Q: What does r2SCAN+rVV10 give for MnNiV2O7 in C2 (remark: not the ground state; doubtful: it includes the strain energy of another functional's geometry)?
A: The formation energy is -2.26 eV/atom.

Task: estimate the DFT-PBEsol result for La4Ni3Pt3Mn2Si8 in C2.
Answer: formation energy -0.90 eV/atom